Calculated properties

According to RPBE, the (010) surface of Pd3Pb3Bi4 (space group Cmcm) (slab: large) has a hydrogen adsorption energy calculated with the RPBE functional of 0.18 eV, an E_ads of CO (RPBE) of -0.82 eV and a ΔE_H* − ΔE_CO* from RPBE of 1.00 eV.

According to DFT (r2SCAN), orthorhombic yttrium aluminum carbide (YAl3C3) (space group Pbca) has a heat of formation of -0.43 eV per atom.

According to DFT (r2SCAN), monoclinic ZrRhIr2Au2 intermetallic (space group C2/m) has a bulk modulus K of 213 GPa.

According to DFT (r2SCAN), tetragonal Sr4YO4N (space group I4/m) has a r2SCAN electronic dielectric constant of 4.29.

At the DFT (r2SCAN) level, a neutral O vacancy in Ni3Ta7O20 (space group Cmmm) shows a change in net magnetic moment per vacancy of -0.03 μ_B.

According to DFT (r2SCAN), orthorhombic lanthanum yttrium aluminum oxide (LaYAl2O6) (space group Pbcm) has a G-modulus of 125 GPa and a Young's modulus E of 311 GPa.

At the DFT (r2SCAN) level, a (10-14)-oriented surface of hexagonal yttrium platinum arsenide (YPtAs) (space group P63/mmc) shows a work function φ of 3.87 eV.

According to DFT (r2SCAN), tetragonal ordered Ba1.5Sr0.5In2O5 (space group P42/mmc) has a magnetic moment per atom of 0.00 μB/atom.